Within DFT-r2SCAN, FeSeS (space group P21/c) is found to have a B/G of 1.19, a longitudinal elastic wave velocity (vl) of 6.89 km/s, a transverse elastic wave velocity vt of 4.33 km/s, a Debye velocity of 4.77 km/s, a ΘD of 577 K and a κ_min of 1.4 W/m-K.